DFT results

## nickelblödite (Na2Ni(SO4)2·4H2O), (010) slab, terminated by O over O, S (out of SO), OH, O (out of SO), H, OH and Na, from the bulk band edges
HSE results
ionisation energy: 10.06 eV

## trigonal CuMgYP2(10-12) surface [P3m1], terminated by P over YCu, from the bulk band edges
r²SCAN results
ionisation energy: 4.02 eV

## orthorhombic OsPr3O7(001) surface [Cmcm], terminated by Pr2O3 over 2 O, from the bulk band edges
r²SCAN results
remark: 4f levels left out
ionisation energy: 3.52 eV

## tetragonal InCuSiS4(110) surface [I-4], terminated by S over CuIn, from the bulk band edges
HSE results
ionisation energy: 7.12 eV

## monoclinic PdNa2O3(001) surface [C2/m], terminated by half a plane of Na over 3 O, from the bulk band edges
r²SCAN results
remark: The ionisation energy lies outside the usual range, so it may be wrong
ionisation energy: 1.70 eV

## Y2(CO3)3 [I213], (111) surface, ending in 3 O over 3 O and YC3O3, from the bulk band edges
HSE results
ionisation energy: 9.37 eV

## GeAs2Se4 [R-3m], (0001) surface, ending in Se over As, from the bulk band edges
r2SCAN+rVV10 results
ionisation energy: 5.14 eV

## cubic WCoBa2O6(100) surface [Fm-3m], terminated by half a plane of Ba over O, from the bulk band edges
HSE results
ionisation energy: 3.87 eV